With r²SCAN, we obtain for orthorhombic Pd₂MnIn (No. 51) a density of 9.72 g/cm³, a cohesive energy of 3.95 eV/atom and a states at Fermi level of 0.298 per eV per atom.
Calculations on trigonal CaMn₂Co₅ (No. 164) with r²SCAN yield a density of 5.88 g/cm³, an energy above competing phases of 22 meV/atom, a cohesive energy of 4.11 eV/atom and a states at Fermi level of 0.47 per eV per atom.
With r²SCAN, we obtain for monoclinic Ga₃AlO₆ (No. 10) a density of 5.42 g/cm³, an energy above competing phases of 3 meV/atom and a cohesive energy of 5.30 eV/atom.
With r²SCAN+U+rVV10, we obtain for triclinic CoWO₃(SeO₄) (No. 2) a density of 5.05 g/cm³ and an energy above competing phases of 105 meV/atom.
Calculations on rhombohedral SnC (No. 166) with r²SCAN+rVV10 yield a density of 6.58 g/cm³, an energy above competing phases of 802 meV/atom, a cohesive energy of 4.79 eV/atom and a states at Fermi level of 0.09 per eV per atom.
With r²SCAN, we obtain for rhombohedral Ga₂RuO₅ (No. 166) a density of 5.84 g/cm³, an energy above competing phases of 219 meV/atom, a cohesive energy of 4.81 eV/atom and a states at Fermi level of 0.10 per eV per atom.
With r²SCAN+rVV10, we obtain for tetragonal Ta₂O₅ (No. 141) a density of 7.63 g/cm³ and a cohesive energy of 7.53 eV/atom. Experiment gives Ta2O5 (phase not stated) a cohesive energy of 7.16 eV per atom (atomization enthalpy at 298 K, from measured heats, thermochemical cycle). Experiment gives Ta2O5 (rhombic) a density of 8.2 g/cm³.
With r²SCAN, we obtain for triclinic ZrMoO₄ (No. 2) a density of 6.06 g/cm³, an energy above competing phases of 130 meV/atom and a cohesive energy of 6.58 eV/atom.
Calculations on cubic TaCoNiAl (No. 216) with r²SCAN yield a density of 10.30 g/cm³, a cohesive energy of 5.67 eV/atom and a states at Fermi level of 0.396 per eV per atom.
With r²SCAN+rVV10, we obtain for monoclinic Cs₃RbPb₂Sn₂ (No. 9) a density of 5.03 g/cm³, an energy above competing phases of 23 meV/atom and a cohesive energy of 2.43 eV/atom.
Calculations on Rh2O3(II)-type Fe₂O₃ with r²SCAN+U+rVV10 yield a density of 5.42 g/cm³ and an energy above competing phases of 54 meV/atom. Experiment gives Fe2O3 (haematite (α), R-3c) a density of 5.3 g/cm³.
With r²SCAN, we obtain for orthorhombic LiCaP (No. 62) a density of 2.27 g/cm³, an energy above competing phases of -81 meV/atom and a cohesive energy of 3.56 eV/atom.
With r²SCAN, we obtain for orthorhombic YReFe (No. 74) a density of 10.29 g/cm³, a cohesive energy of 5.50 eV/atom and a states at Fermi level of 0.748 per eV per atom.
With r²SCAN, we obtain for tetragonal Nb₂MnPd (No. 139) a density of 8.72 g/cm³, an energy above competing phases of 353 meV/atom, a cohesive energy of 4.97 eV/atom and a states at Fermi level of 0.97 per eV per atom.
With r²SCAN, we obtain for tetragonal VCr₃Ru₄Pt₃Be₃ (No. 99) a density of 11.55 g/cm³, an energy above competing phases of 47 meV/atom, a cohesive energy of 5.29 eV/atom and a states at Fermi level of 0.54 per eV per atom.
With r²SCAN, we obtain for tetragonal TmMn₂Si₂C (No. 123) a density of 7.14 g/cm³, an energy above competing phases of 83 meV/atom and a states at Fermi level of 0.33 per eV per atom.
Calculations on orthorhombic Ba₂CuCoN₂ (No. 57) with r²SCAN yield a density of 5.68 g/cm³, an energy above competing phases of -2 meV/atom and a cohesive energy of 4.24 eV/atom.
With HSE, we obtain for triclinic CuNi₉O₁₀ (No. 2) a density of 6.83 g/cm³ and an energy above competing phases of 21 meV/atom.
Calculations on orthorhombic MgInO₂ (No. 65) with r²SCAN yield a density of 4.94 g/cm³, an energy above competing phases of 90 meV/atom and a cohesive energy of 4.62 eV/atom.
Calculations on orthorhombic Ti₃CrC₄ (No. 65) with r²SCAN yield a density of 5.18 g/cm³, an energy above competing phases of 42 meV/atom, a cohesive energy of 6.69 eV/atom and a states at Fermi level of 0.24 per eV per atom.
With r²SCAN, we obtain for orthorhombic Ga₂SiO₅ (No. 58) a density of 4.42 g/cm³, an energy above competing phases of 19 meV/atom and a cohesive energy of 5.49 eV/atom.
Calculations on orthorhombic BaCaPd₂O₅ (No. 18) with r²SCAN yield a density of 5.69 g/cm³ and a cohesive energy of 4.65 eV/atom.
Calculations on trigonal Ba₂Ca₃O₅ (No. 164) with r²SCAN yield a density of 4.85 g/cm³ and a cohesive energy of 5.42 eV/atom.
Calculations on InBS3 (P61) with r²SCAN+rVV10 yield a density of 3.55 g/cm³, an energy above competing phases of 47 meV/atom and a cohesive energy of 4.21 eV/atom.